Ba2ScGaSe5 (Cmc2_1)
functional: r2SCAN+rVV10
F_vib including zero-point energy at 50 K: 24 meV per atom
F_vib including zero-point energy at 100 K: 18 meV per atom
F_vib including zero-point energy at 200 K: -6 meV per atom
F_vib including zero-point energy at 298 K: -41 meV per atom
F_vib including zero-point energy at 600 K: -194 meV per atom
F_vib including zero-point energy at 1000 K: -456 meV per atom

FeCrIrO6 (P-31c)
functional: r2SCAN+U
F_vib including zero-point energy at 50 K: 70 meV per atom
F_vib including zero-point energy at 100 K: 69 meV per atom
F_vib including zero-point energy at 200 K: 62 meV per atom
F_vib including zero-point energy at 298 K: 48 meV per atom
F_vib including zero-point energy at 600 K: -31 meV per atom
F_vib including zero-point energy at 1000 K: -191 meV per atom

Bi2MgPdO6 (P21/c)
functional: r2SCAN meta-GGA
F_vib including zero-point energy at 50 K: 58 meV per atom
F_vib including zero-point energy at 100 K: 56 meV per atom
F_vib including zero-point energy at 200 K: 45 meV per atom
F_vib including zero-point energy at 298 K: 26 meV per atom
F_vib including zero-point energy at 600 K: -70 meV per atom
F_vib including zero-point energy at 1000 K: -253 meV per atom

V2WO6 (P42/mnm)
functional: r2SCAN+U
F_vib including zero-point energy at 50 K: 71 meV per atom
F_vib including zero-point energy at 100 K: 70 meV per atom
F_vib including zero-point energy at 200 K: 63 meV per atom
F_vib including zero-point energy at 298 K: 48 meV per atom
F_vib including zero-point energy at 600 K: -30 meV per atom
F_vib including zero-point energy at 1000 K: -189 meV per atom